Computed values

Task: estimate the HSE06 result for an added S atom (bonded to 2 Si at 2.10 to 2.16 Å with an angle of 103°; 0.9 Å into the Si from the interface) at a regular Si-Si bond with added S (charge 0; 1.6 Å into the Si from the interface) in a stack of model 2 of the SiO₂/Si(001) interface (remark: one small model of the interface; the passivant doesn't stay bonded at the defect; the named bond stays whole, and another breaks).
Answer: intrinsic-atomic-orbital (IAO) charge of S (ground state) -0.36 e

Task: estimate the HSE06 on HSE06+D3(BJ) geometries result for an S atom (bonded to 3 Mo at 2.39 Å; 1.6 Å into the monolayer MoS2 from the interface) in a stack of amorphous Al2O3 on monolayer MoS2 (remark: one small model of the interface).
Answer: intrinsic-atomic-orbital (IAO) charge of S (ground state) -0.18 e

Q: What does HSE06 on HSE06+D3(BJ) geometries give for an S atom (bonded to 3 Mo at 2.38 to 2.39 Å; 1.6 Å into the monolayer MoS2 from the interface) in a stack of 1L MoS₂ covered by amorphous HfO₂ (remark: one small model of the interface)?
A: The intrinsic-atomic-orbital (IAO) charge of S (ground state) is -0.20 e.

Task: estimate the HSE06 on HSE06+D3(BJ) geometries result for an S atom (bonded to 3 Mo at 2.39 Å; 1.5 Å into the monolayer MoS2 from the interface) in a stack of h-BN on monolayer MoS2 (remark: one small model of the interface).
Answer: intrinsic-atomic-orbital (IAO) charge of S (ground state) -0.19 e